Simulation summary

Within DD-PBE0 on r2SCAN+rVV10 geometries, perovskite SrTiO3 with 2 Na for Sr and 2 Nb for Ti in 8 formula units (one quasi-random cell, stress-free, space group P1) (remark: not checked against measurements; functionals give different space groups) is found to have a calculated bandgap of 3.49 eV.

Within HSE06 on r2SCAN+rVV10 geometries, polar orthorhombic (Pca21) ZrO2 with La on 6.25% of the cation sites and compensating vacancies on 1.56% of the O sites ((001) film at -3% biaxial strain, one quasi-random Zr30La2O63 cell, uniform polarization reversal with oxygen crossing the cation planes, through Pbcm) is found to have a calculated bandgap (at the transition state) of 4.75 eV.

an α-In2Se3-type monolayer of AlInS2Se with S-Al-Se-In-S stacking from the bottom (initialized polar with the tetrahedrally coordinated metal underneath the octahedrally coordinated one, then relaxed) was studied in HSE06 on r2SCAN+rVV10 geometries (remark: not checked against measurements; another form is lower than the polar one), where its calculated bandgap equals 1.94 eV.

Within HSE06 on r2SCAN+rVV10 geometries, (In, Ta) co-doped SrZrO3 perovskite (1 In and 1 Ta on Zr sites per 8 f.u.) (lowest in energy of the arrangements tried, relaxed to σij = 0, P-1 space group) (remark: not checked against measurements) is found to have a calculated bandgap of 4.65 eV.

tetragonal ZrO2:Ba,W (P42/nmc, 3.12% Ba and 3.12% W relative to all cations) (relaxed lattice parameters and positions (zero stress), one Zr30BaWO64 SQS, no configurational averaging) was studied in DFT (PBEsol) (remark: not checked against measurements), where its calculated bandgap (counting any defect levels) equals 2.90 eV.

Within HSE06 on r2SCAN+rVV10 geometries, Zn/W co-substituted wurtzite GaN with cation-site fractions of 6.25% Zn and 2.08% W (zero stress, single Ga44Zn3WN48 SQS, lowest-energy unconstrained switching path found, 48 f.u. reversed) is found to have a calculated bandgap (at the transition state) of 2.59 eV.

Within HSE06 on r2SCAN+rVV10 geometries, a bilayer of GaSe-type GaInSe2 (Se-In-Ga-Se from the bottom) on ZrSe2 in AbC AbbA stacking (stacking sequence read from the bottom up, capital letters denote anions, lattice-matched by strain) (remark: not checked against measurements) is found to have a calculated bandgap of 1.32 eV.

wurtzite ZnS doped with 4.17% Mg on the cation sites (unstressed, one Zn46Mg2S48 SQS, uniform polarity inversion across the flat-layer hexagonal state) was studied in HSE06 on r2SCAN+rVV10 geometries, where its calculated bandgap (at the transition state) equals 2.63 eV.